Simulation summary

[rev-vdW-DF2//r2SCAN+rVV10] amorphous SiO2 surface bearing 4.1 OH groups per nm², tetrakis(dimethylamido)titanium adsorbed on a full inhibitor layer of acetic acid (bound by AcOH + OH* → C2H3O2* + H2O; 3.4 per nm²), 1.45 nm² of surface per supercell (remark: not checked against measurements; one patch of a glass that a learned potential made; the slab has a lower form): molecular adsorption energy (negative if bound) = -0.62 eV